Compound, Space group, Case, Theory, Remark, Result
alpha-quartz SiO2, P3221, "Mg on Si's site next to S on O's site, charge -1, spin 1/2, about C1 symmetry, nucleus: O with 2 Si at 1.61 Å, 3.45 Å from the atom with the most spin", HSE, -, ¹⁷O hyperfine coupling (Axx + Ayy + Azz)/3 -2.26 MHz; ¹⁷O anisotropic HFCC A_aniso (A∥ = A_iso + 2A_aniso) -0.74 MHz; oxygen-17 quadrupole coupling constant (QCC) -5.45 MHz; EFG asymmetry parameter η 0.24; Voronoi spin population of the atom 0.006 electrons; p-projected spin magnetization within the atom's PAW sphere 0.002 electrons
monoclinic gallium oxide, -, "Be_Ga-Li_i pair, charge +1, spin 1/2, on the Ga site with 4 O at a mean 1.84 Å, about Cs symmetry, nucleus: O with 4 Ga at 1.89 to 2.11 Å, 2.63 Å from the atom with the most spin, mean of 2 alike", PBEsol on HSE06 geometries, -, ¹⁷O hyperfine coupling (Axx + Ayy + Azz)/3 -2.96 MHz; ¹⁷O anisotropic HFCC A_aniso (A∥ = A_iso + 2A_aniso) -8.22 MHz; oxygen-17 quadrupole coupling constant (QCC) -2.20 MHz; Voronoi spin population of the atom 0.048 electrons
α-quartz germanium dioxide, P3_121, "F_O-Hf_Ge pair, charge 0, spin 1/2, about C1 symmetry, nucleus: O with 2 Ge at 1.74 to 1.75 Å, 1.75 Å from the atom with the most spin", PBEsol on HSE06 geometries, this charge is never the stable one, ¹⁷O hyperfine coupling (Axx + Ayy + Azz)/3 -33.1 MHz; ¹⁷O anisotropic HFCC A_aniso (A∥ = A_iso + 2A_aniso) -14.2 MHz; oxygen-17 quadrupole coupling constant (QCC) -7.28 MHz; Voronoi spin population of the atom 0.085 electrons
monoclinic zirconia, -, "F_O-Sr_Zr pair, charge 0, spin 1/2, on the O site with 3 Zr at a mean 2.09 Å, about C1 symmetry, nucleus: O with 2 Zr at 2.05 to 2.12 Å, 1 O at 2.09 Å and 1 Sr at 2.38 Å, with the most spin", DD-PBE0 on HSE06 geometries, this charge is never the stable one, ¹⁷O hyperfine coupling (Axx + Ayy + Azz)/3 -51.1 MHz; ¹⁷O anisotropic HFCC A_aniso (A∥ = A_iso + 2A_aniso) -88.7 MHz; oxygen-17 quadrupole coupling constant (QCC) -8.92 MHz; Voronoi spin population of the atom 0.548 electrons
tetragonal strontium titanate, I4/mcm, "Al_Ti-F_O pair, charge +1, spin 1/2, on the O site with 4 Sr and 2 Ti at a mean 2.49 Å, about C1 symmetry, nucleus: O with 1 Al at 1.87 Å, 1 Ti at 2.18 Å and 3 Sr at 2.72 to 2.82 Å, with the most spin, mean of 2 alike", PBEsol on HSE06 geometries, some of the distortion may be the host's own, ¹⁷O hyperfine coupling (Axx + Ayy + Azz)/3 -22.1 MHz; ¹⁷O anisotropic HFCC A_aniso (A∥ = A_iso + 2A_aniso) -53.6 MHz; oxygen-17 quadrupole coupling constant (QCC) -5.38 MHz; Voronoi spin population of the atom 0.356 electrons
hafnium oxide, Pca2_1, "Al_Hf-N_O pair, charge -1, spin 1/2, on the O site with 3 Hf at a mean 2.10 Å, about C1 symmetry, nucleus: O with 3 Hf at 2.02 to 2.16 Å, 2.69 Å from the atom with the most spin", DD-PBE0 on HSE06 geometries, the electron may be partly the host's own, ¹⁷O hyperfine coupling (Axx + Ayy + Azz)/3 -14.4 MHz; ¹⁷O anisotropic HFCC A_aniso (A∥ = A_iso + 2A_aniso) -7.15 MHz; oxygen-17 quadrupole coupling constant (QCC) 1.63 MHz; Voronoi spin population of the atom 0.042 electrons
HZO, Pc, "N_O-Si_Hf pair, polar orthorhombic phase, Hf and Zr in alternate (001) planes, charge 0, spin 1/2, on the O site with 2 Hf and 1 Zr at a mean 2.11 Å, about C1 symmetry, nucleus: O with 2 Zr at 2.11 to 2.34 Å and 2 Hf at 2.15 to 2.22 Å, 2.9 Å from the atom with the most spin", PBEsol on HSE06 geometries, this charge is never the stable one, ¹⁷O hyperfine coupling (Axx + Ayy + Azz)/3 -5.46 MHz; ¹⁷O anisotropic HFCC A_aniso (A∥ = A_iso + 2A_aniso) -3.15 MHz; oxygen-17 quadrupole coupling constant (QCC) -1.48 MHz; Voronoi spin population of the atom 0.019 electrons
A-type lanthanum oxide, -, "Ge_La-Ge_La pair, charge +1, spin 1/2, about C1 symmetry, nucleus: O with 1 Ge at 1.87 Å and 5 La at 2.76 to 3.03 Å, 1.87 Å from the atom with the most spin", DD-PBE0 on HSE06 geometries, this charge is never the stable one, ¹⁷O hyperfine coupling (Axx + Ayy + Azz)/3 -48.0 MHz; ¹⁷O anisotropic HFCC A_aniso (A∥ = A_iso + 2A_aniso) -22.3 MHz; oxygen-17 quadrupole coupling constant (QCC) -4.58 MHz; Voronoi spin population of the atom 0.137 electrons
sapphire (alumina), -, "Cl_O-Y_Al pair, charge +2, spin 1/2, about C1 symmetry, nucleus: O with 3 Al at 1.86 to 1.94 Å and 1 Y at 2.09 Å, 2.2 Å from the atom with the most spin", r2SCAN on HSE06 geometries, in a test radical the isotropic part was over 25% off the all-electron value, ¹⁷O hyperfine coupling (Axx + Ayy + Azz)/3 -55.9 MHz; ¹⁷O anisotropic HFCC A_aniso (A∥ = A_iso + 2A_aniso) -32.3 MHz
sinoite (disilicon dinitride oxide), -, "point defect Sc_Si, charge 0, spin 1/2, about C1 symmetry, nucleus: O with 2 Si at 1.62 to 1.64 Å, 2.7 Å from the atom with the most spin", PBEsol on HSE06 geometries, -, ¹⁷O hyperfine coupling (Axx + Ayy + Azz)/3 -2.56 MHz; ¹⁷O anisotropic HFCC A_aniso (A∥ = A_iso + 2A_aniso) -5.39 MHz; oxygen-17 quadrupole coupling constant (QCC) -5.08 MHz; Voronoi spin population of the atom 0.032 electrons
HfSiO4, I41/amd, "Ni on Hf's site, charge -1, spin 3/2, about Cs symmetry, nucleus: O with 1 Si at 1.62 Å, 1 Hf at 2.10 Å and 1 Ni at 2.13 Å, 2.13 Å from the atom with the most spin, mean of 2 alike", DD-PBE0 on HSE06 geometries, -, ¹⁷O hyperfine coupling (Axx + Ayy + Azz)/3 -18.4 MHz; ¹⁷O anisotropic HFCC A_aniso (A∥ = A_iso + 2A_aniso) -9.85 MHz; oxygen-17 quadrupole coupling constant (QCC) 4.24 MHz; Voronoi spin population of the atom 0.160 electrons
wurtzite ZnO, P63mc, "Cu on Zn's site next to Li on Zn's site, charge 0, spin 1, about Cs symmetry, nucleus: O with 1 Cu at 1.92 Å and 3 Zn at 1.98 to 2.00 Å, 1.92 Å from the atom with the most spin", PBEsol on HSE06 geometries, -, ¹⁷O hyperfine coupling (Axx + Ayy + Azz)/3 -3.80 MHz; ¹⁷O anisotropic HFCC A_aniso (A∥ = A_iso + 2A_aniso) 4.44 MHz; oxygen-17 quadrupole coupling constant (QCC) 1.30 MHz; Voronoi spin population of the atom 0.110 electrons